Simulation summary

Task: estimate the DFT-r2SCAN result for rhombohedral In2MgBiO6 (R3, rhombohedral).
Answer: absolute value of the spin moment μS at the O site (SOC included) 0.12 μ_B

Q: What does DFT-r2SCAN give for tetragonal InMg2Ca3 (P4/mmm, tetragonal)?
A: The average Ca Bader charge is 1.24 e, the average Mg Bader charge is -1.03 e and the average In Bader charge is -1.66 e.

Task: estimate the DFT-r2SCAN result for Cu2ZnAl (Pmm2).
Answer: electric field gradient Vzz at Zn 0.36 ×10²¹ V/m², EFG asymmetry parameter η at the Zn site 0.88, Zn quadrupolar coupling constant CQ (absolute value) 1.07 MHz, highest ν_NQR(Zn) 0.289 MHz, electric field gradient Vzz at Al 0.21 ×10²¹ V/m² and EFG asymmetry parameter η at the Al site 0.54

Q: What does DFT-r2SCAN give for rhombohedral AuPd2Si4 (R-3m, rhombohedral)?
A: The reflectivity at 450 nm is 49 %, the reflectivity at 550 nm is 53 %, the reflectivity at 633 nm is 58 % and the reflectivity at 650 nm is 59 %.